1. MnP-type NiSi with W substituted on Si sites at the (011) twin boundary, 1 solute atom per 0.66 nm²: PBEsol (remark: not checked against measurements) min E_seg vs. substitutional solute in bulk NiSi (E_seg < 0: segregation favored) -0.02 eV